Simulation summary

According to LAK on r2SCAN geometries, an In atom (neighbours O at 2.01, 2.11, 2.15, 2.19 and 2.37 Å; nearest metal Ga at 3.00 Å; 2.38 Å from the defect) at an O vacancy (charge +2; the missing O was bonded to 1 In, 1 Ga and 2 Zn; nearest metals Ga at 2.2 Å, In at 2.4 Å, Zn at 2.7 Å, Zn at 2.9 Å and Ga at 3.3 Å) in melt-quenched amorphous InGaZnO4 (quench rate 270 K/ps) (remark: such values missed their lab check, which had only other elements; a learned potential made the glass; the sign means little, as η is near 1) has a quadrupole coupling C_Q of ¹¹⁵In of 363 MHz and a field-gradient asymmetry η of 0.99.